When Be₃HgS₂Se₂ (Pmm2) (+1.6% biaxial strain in the (001) plane, other dimensions held) is calculated with r2SCAN, the frequency of the lowest Γ-point optical mode (negative values denote imaginary frequencies) is 30.53 cm⁻¹, the direction-averaged optical dielectric constant is 6.255 and the polarization-averaged long-wavelength refractive index is 2.501.
We ran r2SCAN on BeHgMgS₃ (Imm2) (-4.5% biaxial strain in the (001) plane) and found that its frequency of the lowest Γ-point optical mode (negative values denote imaginary frequencies) is 20.52 cm⁻¹.